DFT results

At the r²SCAN level, an O atom (bonded to 2 Ga and 1 Zn; 2.58 Å from the defect) at an O vacancy holding two H (charge 0; as two H on metals; the missing O was bonded to 3 Ga; nearest metals Ga at 1.7 Å, Ga at 1.9 Å, Ga at 2.1 Å, Zn at 2.9 Å and Ga at 3.0 Å) in amorphous GaZnO_x (Ga/Zn = 5/1) (remark: not checked against measurements; a learned potential made the glass; with the core hole its sign may differ) shows an initial-state O 1s core-level binding energy shift relative to the O average in the defect-free film of -0.19 eV and a ΔEB(O 1s, initial state) with respect to the same site in the defect-free cell of -0.23 eV.

According to r²SCAN, Hf on Zr's site next to Si on Zr's site in monoclinic ZrO2 (P21/c) (charge -1, C1 symmetry, local vibrational mode: the 2nd highest of 2, mainly a stretch of O-Si) (remark: its lab check passed, but had no case like this; may lie within the host's longitudinal optical band) has a mode frequency (harmonic) of 852 cm⁻¹, an ω_harm (defect ²⁸Si → ³⁰Si) of 846 cm⁻¹ and a harmonic LVM frequency with one ¹⁶O located 1.66 Å from the defect Si replaced by ¹⁸O of 821 cm⁻¹.

According to rev-vdW-DF2, the band of the bend of CH bonded to two C and Rh (mixed with the C-C stretch of CH bonded to two C and Rh; the 3rd highest in wavenumber of 6 such; 2 modes per cell) at the reacting site after the step RuCp2 → Ru(C5H5)* + C5H5* on Rh(111) with no preadsorbed species (simulation cell of 1.0 nm²) (remark: not checked against measurements; the product may have lower forms) has an absolute IR intensity A per cell (E-field perpendicular to the surface) of 0.5 km/mol.

According to LAK on r2SCAN geometries, an O atom (bonded to 2 Ga and 1 Zn; 3.53 Å from the defect) at an O vacancy (charge +2; the missing O was bonded to 1 In and 2 Zn; nearest metals Zn at 2.0 Å, In at 2.2 Å, Zn at 2.4 Å, Ga at 2.7 Å and Ga at 2.7 Å) in InGaZnO4 (amorphous) (remark: such values missed their lab check; a learned potential made the glass) has a nuclear quadrupole coupling constant C_Q of ¹⁷O of 6.09 MHz.

At the HSE06 level, a near-interface N–H complex (N on the Si site) in Si2N2O/Si(001) (distance from interface 1 into the Si: 3.9 Å) (remark: one site in one model; includes a wider rearrangement of the stack; not checked against measurements) shows an E_bind of H (isolated-atom reference, positive = stable against loss of the atom), same charge 0 with and without the atom of 3.88 eV and an E_bind (isolated H atom reference, EF = E_CBM(Si), > 0 if bound) of 3.54 eV.

At the r2SCAN+rVV10 level, anatase-type TiO2 with Ti-site co-doping by 1 Be and 2 Ta per 16 formula units (most stable of the configurations tested, unstressed, P1 space group, axes in the ideal anatase setting with a ≤ b) (remark: this method missed its lab check; the cell is polar, so this may be a frozen ferroelectric's response) shows a ratio of the soft-mode dielectric strength to the ionic permittivity along a of 0.23 and a soft-mode dielectric strength normalised to the sum over all polar phonons (E ∥ c) of 0.18.

According to transition-state theory with Eckart tunneling on ωB97M-V//ωB97X-D3(BJ), the gas-phase protolysis Hf(CH3O)I3 + CH3OH → Hf(CH3O)2I2 + HI (remark: this method missed its lab check on rates) has a log10(k∞/k_coll) at 100 °C of -5.6, a log10(k∞/k_coll) at 200 °C of -5.5, a log10(k∞/k_coll) at 300 °C of -5.4 and a log10(k∞/k_coll) at 400 °C of -5.2.

According to HSE06 on r2SCAN+rVV10 geometries, antipolar orthorhombic (Pbca) Hf0.5Zr0.5O2 with Mg on 6.25% of the cation sites and compensating vacancies on 3.12% of the O sites (clamped to the polar phase's (111) plane at +2% biaxial strain, in its own lowest orientation, one quasi-random Hf15Zr15Mg2O62 cell) (remark: not checked against measurements) has a theoretical band gap (counting any defect levels) of 5.19 eV.

At the r2SCAN ΔSCF on r2SCAN+rVV10 geometries level, an N atom (in C2H6N; bonded to 2 C, and to 2 W of the surface) of the adsorbed product of the step Ti(NMe2)4 → Ti(NMe2)3* + NMe2* on W(110)-(2×1) with 0.5 ML of O in threefold hollow sites (surface concentration Γ = 0.88 nm⁻²) (remark: its lab check passed, but had no case like this; the product may have lower forms) shows a N 1s binding energy (referenced to the Fermi level, calibrated to one measured line) of 398.45 eV.

According to RPBE//r2SCAN+rVV10, the removal of one surface atom as CCl2(g) on diamond(111), with one H on each top C atom, after replacing 13.7 H per nm² by Cl (cell area 0.88 nm²) (remark: not checked against measurements; an upper bound; its electronic state is in doubt; this coverage is unstable against its neighbours, or a lower structure was missed) has a minimum removal energy over the sites sampled, any ligands coming from the surface of 1.47 eV.

At the PBEsol level, Ta diffusion along the (21-31) twin boundary in hcp Ru (remark: the same calculation in r2SCAN missed its lab check) shows an activation energy Q for diffusion parallel to [-12-1-3], incl. any defect formation of 3.51 eV and an activation energy including any defect formation (in the plane, perpendicular to [-12-1-3]) of 3.51 eV.

According to harmonic transition-state theory on optB88-vdW//rev-vdW-DF2, SiCl3OC(CH3)(CHC(CH3)(O))* → acac* + SiCl3* on Co/Si-terminated CoSi2(110) (acac: acetylacetonate) (remark: the same calculation in rev-vdW-DF2 missed its lab check on barriers; a lower, chelated state may have been missed; only an estimate, as no saddle converged) has a decadic logarithm of the forward rate coefficient in s⁻¹ at 200 °C of 6.4, a decadic logarithm of the forward rate coefficient in s⁻¹ at 300 °C of 7.4 and a decadic logarithm of the forward rate coefficient in s⁻¹ at 400 °C of 8.2.

According to HSE06, the (Sc_Al–Ca_Al) defect complex in AlN (charge +1, spin 1, about Cs symmetry, nucleus: N with 3 Al at 1.90 to 1.94 Å and 1 Ca at 2.22 Å, with the most spin, mean of 2 alike) has a nitrogen-14 hyperfine interaction tensor eigenvalue closest to zero of -6.25 MHz, a nitrogen-14 hyperfine interaction tensor eigenvalue with the middle absolute value of -6.27 MHz, a principal ¹⁴N hyperfine coupling constant of largest magnitude of 47.5 MHz and a core-polarization contribution to the ¹⁴N isotropic hyperfine coupling constant of -17.8 MHz.

According to RPBE//r2SCAN+rVV10, the reaction Ge-H* + ZrCp(NMe2)3 → Ge-NMe2* + ZrH(C5H5)(NMe2)2 (ligand's swap with surface hydrogen) on H-covered Ge(100)-(2×1) at 1 ML (one H per dimer atom) (surface supercell of 1.28 nm²) (remark: not checked against measurements) has an E_ads before reaction (negative = bound) of 0.56 eV, a net reaction energy including product desorption, from separated reactants to separated products of 0.93 eV, a ΔE_rxn from the separated reactants to the adsorbed products, prior to desorption of 2.27 eV and an energy needed to release the adsorbed product into the gas phase of -1.33 eV.

At the HSE06-D3(BJ)//r2SCAN+rVV10 level, the reaction O-H* + O-Ti(C5Me5)(OMe)2* → (O)2Ti(C5Me5)(OMe)* + MeOH (later ligand exchange; following O-H* + Ti(C5Me5)(OMe)3 → O-Ti(C5Me5)(OMe)2* + MeOH; the grafted Ti is bonded to one O of the surface) on amorphous SiO2 with 4.1 OH per nm² (1.45 nm² cell) (remark: may be largely strain; one patch of a glass that a learned potential made) shows a theoretical E_gap (thin slab, incl. surface states, after reaction, any gas product removed) of 4.37 eV, a position of the slab's highest filled level on the vacuum scale following the reaction and release of any volatile product of -6.22 eV and a position of the reacted slab's lowest empty electronic state relative to E_vac after release of any product gas of -1.85 eV.

At the BEEF-vdW on rev-vdW-DF2 geometries level, an ordered monolayer of the amine C18H39N (R-NH2 → RNH2*, R = octadecyl) on pristine (110) surface of rutile TiO2 (2-molecule cell, 5.23 molecules/nm²) (remark: not checked against measurements; sensitive to the slab's thickness; not every molecule is bonded to the surface) shows an energy change per molecule on reaction of the gas with the uncoated surface (negative if energy is released) of -1.80 eV.

According to rev-vdW-DF2, atomic F on the Al-terminated Al3Ti(110) surface (the most weakly bound atom of an adsorbed layer of 5.7 F atoms/nm² (4 per cell), with the others left on the surface, most stable site) has a vibrational wavenumber of F in the frozen host (lowest of its three modes) of 193 cm⁻¹, a F vibrational frequency (second highest of three modes, frozen lattice) of 277 cm⁻¹ and a vibrational wavenumber of F in the frozen host (highest of its three modes) of 392 cm⁻¹.

At the HSE06 level, a Rh_Y center in rhombohedral YOF (R-3m, #166) shows a Rh–O nearest-neighbour bond length for charge 0 of 1.97 Å, an off-center displacement of Rh (charge state 0) of 0.22 Å, a Rh–O nearest-neighbour bond length for charge -1 of 1.97 Å, an off-center displacement of Rh (charge state -1) of 0.97 Å, a Rh–O nearest-neighbour bond length for charge -2 of 2.03 Å and an off-center displacement of Rh (charge state -2) of 1.19 Å.

According to ωB97M-V/SMD//B3LYP-D4, Sn-O bond breaking by HF2⁻(aq) in SnO2 modeled as a Sn(OH)3-OSn(OH)3 cluster (extra explicit waters: 3, etchant: 1 M, path: new group binds to the metal first) (remark: this method missed its lab check; includes the metal's uptake of water; the metal may hold too few waters; forms with a further bridge, which can be much lower, were left out) has a Gibbs free energy of the reactant complex relative to the separated reactants at 25 °C of -89.4 kJ/mol, a G_rel of the Sn–F bond-forming, H-transfer transition state TS1 (25 °C, zero at separated reactants) of -78.9 kJ/mol, a ΔG(INT1) at 25 °C relative to separated reactants (scissile bond intact, incoming non-water ligand coordinated to the metal) of -117.6 kJ/mol, a Gibbs free energy of TS2 (Sn–F bond formation) relative to the separated reactants at 25 °C of -85.7 kJ/mol, a second-intermediate free energy referenced to the free reactants (bond not yet broken, entering group other than water bonded to the metal, 25 °C) of -156.2 kJ/mol and a free energy at 25 °C of the third activated complex (cleavage of the Sn-O bond) with the separated reactants taken as zero of -102.5 kJ/mol.

At the HSE06 on r2SCAN geometries level, an O atom (bonded to 2 Ga and 1 Zn; 3.06 Å from the defect) at interstitial H (charge -1; as H on metal; nearest metals Ga at 1.6 Å, Zn at 2.3 Å, Zn at 2.4 Å, Ga at 2.7 Å and Zn at 3.1 Å) in amorphous In-Ga-Zn oxide (In:Ga:Zn = 1:3:2) (remark: such values missed their lab check; a learned potential made the glass; usually not the lowest form at this charge; the sign means little, as η is near 1) shows a nuclear quadrupole coupling constant C_Q of ¹⁷O of 4.59 MHz.

According to PBEsol ΔSCF on HSE06 geometries, an O atom (bonded to 3 Al at 1.74 to 1.84 Å; 2.1 Å from the defect's centre; 1.8 Å into the amorphous Al2O3 from the interface) at an O vacancy (charge 0; 0.5 Å into the amorphous Al2O3 from the interface) in a stack of a-Al2O3/a-SiO2 stack (remark: atoms' shifts narrowly missed their lab check; one small model of the interface) has an O 1s core-level shift relative to the same atom in the defect-free structure of -0.34 eV, an O 1s core-level shift in the initial-state approximation, with respect to the same atom in the absence of the defect of -0.17 eV and a final-state (screening) contribution to the O 1s binding energy shift relative to the same atom in the defect-free structure of -0.17 eV.

At the ωB97M-V/SMD//B3LYP-D4 level, the Si–O bond cleavage of Si(CH2Cl)(CH3)2–OSiH3 by HF in aqueous solution (cluster model of a silylated oxide or low-k dielectric film) (explicit solvation by 3 further H2O, 1 mol dm⁻³ etchant, by an associative mechanism) (remark: this method missed its lab check; in ωB97M-V/SMD it lies below a neighboring minimum, so is no barrier from that side) shows a relative Gibbs free energy of TS1 (Si-F bond forming and 2 H transfers, 25 °C, separated reactants set to zero) of 98.6 kJ/mol and a ΔG_TS2 (Si-O breaking + 2 H transfers, T = 25 °C, relative to the free reactants) of 95.0 kJ/mol.

At the HSE06 level, Ta on Si's site in 4H-SiC (P63mc) (4H polytype, charge 0, spin 1/2, on the quasi-cubic site of Si, about C1 symmetry, nucleus: C with 3 Si at 1.85 to 1.86 Å and 1 Ta at 2.08 Å, 2.08 Å from the atom with the most spin) (remark: not fully relaxed) shows an A_iso(¹³C) of -9.71 MHz, a dipolar part of the ¹³C hyperfine interaction, (A∥ − A_iso)/2 of 2.33 MHz, a N↑ − N↓ in the atom's Voronoi cell of 0.039 electrons, a site-projected net spin of s character (PAW sphere) of -0.001 electrons and a local p-channel spin population (PAW-sphere projection) of -0.001 electrons.

According to r²SCAN, He migration by the interstitial mechanism in TiSi2 (Cmcm) (at the highest saddle for diffusion along [001], He next to 2 Ti and 4 Si) has a vibrational quantum of He for the lower of two modes orthogonal to the reaction coordinate (rigid host) of 71 meV and an energy ħω of the higher of the two He modes transverse to the diffusion path (frozen lattice) of 90 meV.

At the HSE06 level, the (N_O–B_Si) defect complex in Si2N2O (Cmc2_1, #36) (most stable geometry for each charge state) (remark: not checked against measurements) shows a relaxation volume of the defect with charge 0 of -5.9 Å^3.

At the LDA on r2SCAN+rVV10 geometries level, the short-circuited TiN(111)/Pca2_1-Hf0.5Zr0.5O2(001)/TiN(111) heterostructure with each electrode terminated by its Ti plane (8 cation planes thick, ordered alloy, rock-salt TiN strained to fit the film, abrupt single-domain model, polarization counted from cubic fluorite, with 1/2 H added for each outermost cation at its top interface) (remark: not checked against measurements; such voltages were far off in lab checks, mostly with the wrong sign) shows a top-minus-bottom electron barrier asymmetry at D = 0, expressed as a voltage of 0.49 V.

According to r²SCAN, a metal with a share of the trapped electrons at an O vacancy (charge 0) in amorphous oxide with a metal composition of In:Ga:Zn = 1:2:1 (remark: such values missed their lab check; a learned potential made the glass; some sites include a lasting rearrangement of the glass) has a mean absolute ⁶⁷Zn NQCC (C_Q) across 5 sites where that atom is Zn of 17.2 MHz, a lower end of the range of ⁶⁷Zn C_Q magnitudes across 5 sites occupied by zinc of 9.6 MHz, a highest absolute value of C_Q(⁶⁷Zn) across 5 Zn-occupied sites of 27.9 MHz, a standard deviation (1σ) of the magnitude of the ⁶⁷Zn quadrupolar coupling constant C_Q over 5 Zn sites of 7.1 MHz, a ⁷¹Ga QCC magnitude (C_Q), avg. of 38 sites where the metal is Ga of 19.2 MHz and an absolute ⁷¹Ga C_Q (lowest of 38 sites where that metal is Ga) of 6.2 MHz.

At the PBEsol ΔSCF on HSE06 geometries level, a Ga atom (bonded to 1 O at 1.87 Å and 3 N at 1.92 to 2.07 Å; 2.8 Å from the defect's centre; 1.6 Å into the GaN from the interface) at an N vacancy with added 2 H (charge 0; spin moment 1 μB; 0.3 Å into the amorphous SiO2 from the interface) in a stack of SiO2 on (1-100) GaN (remark: atoms' shifts narrowly missed their lab check; one small model of the interface; the mean of any spin-split line; atoms move off their sites; a lower structure may be missing) shows a Ga 2p core-level shift (CLS) from the mean binding energy inside the GaN in the absence of the defect of 0.53 eV.

At the PBEsol + defect scattering theory level, the (V_Al–O_i) defect complex in Al2Ca (Fd-3m, #227) (remark: not checked against measurements) shows a Δρ0/c in the dilute limit of 24.4 μΩ cm per at.%.

According to LDA, anatase-type TiO2 with Ti-site co-doping by 1 Lu and 1 Ta per 16 formula units (most stable arrangement found, zero stress, space-group symmetry Pm, ideal anatase cell axes ordered a ≤ b, clamped single domain, 0 K) (remark: the same calculation in r2SCAN+rVV10 missed its lab check) has an effective k value along b over ±1 MV/cm of 63.2, an induced dipole moment per unit volume along b in a 1 MV/cm field of 5.51 μC/cm2 and an energy storage density at 1 MV/cm along b of 2.69 J/cm³.

At the LAK on r2SCAN geometries level, an O atom (of a hydroxyl; neighbours Ga at 1.89 Å (which has 4 O), Zn at 2.09 Å (4 O), Zn at 2.45 Å (5 O); H at 0.990 Å; 0.99 Å from the defect) at interstitial H (charge -1; as a hydroxyl; nearest metals Ga at 2.2 Å, Ga at 2.2 Å, Zn at 2.4 Å, Ga at 2.9 Å and Ga at 3.1 Å) in amorphous GaZnO_x (Ga/Zn = 2/1) (remark: such values missed their lab check; a learned potential made the glass; metals trap two of the electrons; the sign means little, as η is near 1) shows a nuclear quadrupole coupling constant C_Q of ¹⁷O of -4.33 MHz and an electric-field-gradient (EFG) asymmetry η of 0.89.

According to r²SCAN, C on O's site next to a vacancy of O in monoclinic HfO2 (P21/c) (on the O site with 4 Hf neighbours at a mean 2.20 Å and the O site with 3 Hf neighbours at a mean 2.08 Å, net spin 1 μB at charge -1 and 0 μB at charge -2, in a metastable form at charge -2) (remark: the host also self-traps holes; such energies were too low in their lab check) has a vertical luminescence energy for valence-band hole capture, initial defect charge -2 of 3.29 eV.